hybrid DFT (HSE06) predicts that Al2NP [P-4m2, No. 115] has a calculated smallest direct gap of 2.593 eV, a hole mass (harmonic mean over directions) of 0.471 m_e, a shear modulus (Hill average) of 69.79 GPa, a Young's modulus (Hill average) of 178.3 GPa, an elastic constant C11 of 249.4 GPa and an elastic constant C12 of 74.23 GPa.